At the GGA-PBEsol level, a neutral In-on-Pd antisite (next to 4 In and 8 Pd) in HfPd6In [P4/mmm] (32-atom cell) shows a density of states within about 0.4 eV of the Fermi level of 0.204 states/eV per atom.

At the SevenNet-l3i5 (machine-learned potential) level, a (010) slab of S3Zr2 [C2/m] (film thickness 10.7 Å) shows a surface energy of 0.5 J/m².

At the HSE level, TiPdNiAu [I-4m2] (remark: doubtful: it includes the strain energy of another functional's geometry) shows a formation energy of -0.5 eV per atom.

According to HSEsol, a thin (001)-oriented layer of NiSiW (around 10 Å in thickness, indices relative to the ordered structure's axes, outermost W exchanged for Mo) has a work function of 4.5 eV.

At the DSH+SOC level, AlGa2InSb4 [Amm2] shows a calculated widest gap near the Fermi level of 0.623 eV and a calculated gap between filled and empty levels of 0.623 eV.

At the r²SCAN level, CsI3Pb [Cmcm] shows a lattice constant a of 4.781 Å, a lattice constant b of 15.84 Å and a lattice constant c of 12.40 Å.

At the r2SCAN+SOC level, Sb substituting for Nb (site 2 of 2) in Ca2Nb3O8 [C2/m] (1 in 6) (remark: doubtful: it includes the strain energy of another functional's geometry) shows a substitution energy of 4.3 eV.

According to MS-PBEl, SrRu2IrGa4 [R-3m] has a density of states within about 0.4 eV of the Fermi level of 0.505 states/eV per atom.

At the MS-PBEl level, Sr2NiGe [R3m] shows a density of states within about 0.4 eV of the Fermi level of 0.832 states/eV per atom.

At the SevenNet-l3i5 (machine-learned potential) level, Mg2CdHf3N6 [P31m] shows a shear modulus (Hill average) of 54.70 GPa, a Young's modulus (Hill average) of 147.8 GPa, a highest zone-centre vibration of the computed cell of 638.7 cm⁻¹, an energy of mixing from MgHfN2 and CdHfN2 in the P3m1 structure of 6.919 meV/atom, a Poisson's ratio (Hill average) of 0.351 and a longitudinal speed of sound in a polycrystal of 5.357 km/s.

According to r²SCAN, a (10-10) slab of C2MoV [P-3m1] (film thickness 5.0 Å) has a mean distance to the nearest neighbour of 2.027 Å, a distance between the film's outermost nuclei of 3.609 Å and a shortest distance between two atoms of 1.967 Å.

According to HSE, a (11-20) slab of FeNiPdPt [R3m] (film thickness 5.3 Å) has a density of states within about 0.2 eV of the Fermi level of 0.290 states/eV per atom, a spin polarisation near the Fermi level of -37.78 % and a largest spin moment on one atom of 3.443 μB.